Computed values

η-Sn4Au (No. 68), relaxed from Aea2
functional: r2SCAN meta-GGA
E_f: 0.03 eV atom⁻¹
observed: Sn4Au (phase not stated): formation enthalpy = -9.25 kcal/mol (298.15 K)

silver aluminum gallium selenide Ag4AlGa3Se8 (No. 5)
functional: HSE06 hybrid DFT
volume: 25.0 Å3/atom

magnesium manganese chloride MgMn2Cl6 (No. 12)
functional: HSE06 hybrid DFT
remark: not the ground state
magnetic moment per atom: 1.11 μB per atom

Y2ReRu2 (Immm)
functional: DFT (PBEsol)
frequency of the lowest Γ-point optical mode (negative values denote imaginary frequencies): 105.1 cm⁻¹